DFT results

hexagonal WO3 (P6/mmm), -2% biaxial strain in the (10-10) plane by SevenNet-0 (machine-learned potential) => strain energy 18.13 meV per atom, avg. in-plane stress (+ = tension) -9.634 GPa